Simulation summary

[DFT (r2SCAN)] I-substituted ZnO (P63mc, O-site dopant fraction 1.39%, dopant density 5.9×10²⁰ cm⁻³), ordered neutral dopants, r2SCAN lattice parameters of the pristine host, site symmetry 3m (remark: not checked against measurements): average bond length around I = 2.589 Å, distance from I to its closest neighboring atom = 2.573 Å, d_max(I–NN) = 2.636 Å, I off-centering distance = 0.12 Å, average distance from the original host atom to its nearest neighbors before substitution = 1.973 Å